First-principles data

[SevenNet-0 (machine-learned potential)] SrAu2Zn2 (space group I4/mmm): cell volume per atom = 21.9 A^3/atom
[DFT-PBEsol] ZnPb3Se4 (space group Pm-3m): cell volume per atom = 26.3 A^3/atom
[DFT (r2SCAN)] HgIn4Sb4Te (space group Cm): cell volume per atom = 35.4 A^3/atom
[DFT-PBEsol] Ta3NbRu5Co (space group Cm): cell volume per atom = 14.8 A^3/atom